wurtzite AlN [#186], Ge_Al-V_Al associate, charge -1, spin 1/2, about Cs symmetry, nucleus: N with 4 Al at 1.88 to 1.93 Å, 2.86 Å from the atom with the most spin, mean of 2 alike by DD-PBE0 on HSE06 geometries -> a_iso(¹⁴N) 4.22 MHz, axial part b of the ¹⁴N hyperfine interaction (A∥ = a_iso + 2b) 2.14 MHz, CQ(¹⁴N) 0.13 MHz, site spin magnetisation (Voronoi-cell integration) 0.037 electrons
wurtzite GaN [P63mc], Ge on Ga's site next to a vacancy of N, charge +1, spin 1/2, about C3v symmetry, nucleus: N with 4 Ga at 1.94 to 1.95 Å, 4.93 Å from the atom with the most spin, mean of 3 alike by PBEsol on HSE06 geometries -> a_iso(¹⁴N) 14.5 MHz, axial part b of the ¹⁴N hyperfine interaction (A∥ = a_iso + 2b) 1.80 MHz, CQ(¹⁴N) 0.41 MHz, site spin magnetisation (Voronoi-cell integration) 0.040 electrons